DFT results

| Compound | Space group | System | Method | Result |
|---|---|---|---|---|
| CSe2 | Cmce | at 4 GPa | HSE06+D3(BJ) | bulk modulus 26 GPa |
| TaSiC2 | P-4m2, no. 115 | - | r2SCAN meta-GGA | density 7.841 g/cm³; mean distance to the nearest neighbour 1.968 Å; lattice constant a 3.221 Å; lattice constant c 4.757 Å; mean distance from the Ta site to its 4 nearest neighbours 2.077 Å |
| NiCo2Si2 | Pmma | - | vdW-DF3-opt1 | density of states within about 0.2 eV of the Fermi level 0.603 states/eV per atom |
| CaBi2HfO6 | P-6m2 | - | DFT-LDA | hole mass (harmonic mean over directions) 0.938 m_e |
| PrMgPO | R-3m, no. 166 | - | MACE-MPA-0 (machine-learned potential) | elastic constant C44 57.19 GPa; Poisson's ratio (Hill average) 0.278; longitudinal speed of sound in a polycrystal 5.848 km/s; transverse speed of sound in a polycrystal 3.243 km/s; elastic Debye temperature 400.4 K |
| TlGeTe3 | P-31m | - | vdW-DF2 | density of states within about 0.2 eV of the Fermi level 0.464 states/eV per atom |
| CsCl-type LaIn | Pm-3m | - | r²SCAN+rVV10 | density of states within about 0.2 eV of the Fermi level 0.455 states/eV per atom; mean Fermi velocity 4.159 10⁵ m/s |
| Ag2FeCuAs2O8 | P-4, no. 81 | - | r2SCAN meta-GGA | energy of formation -1.02 eV per atom |